First-principles data

HSEsol predicts that Sn2Pb3GeTe6 [P1] has a calculated E_gap of 0.65 eV.
hybrid DFT (HSE06) gives Ca2ZnTe3 [P-3m1] a calculated E_gap of 1.50 eV.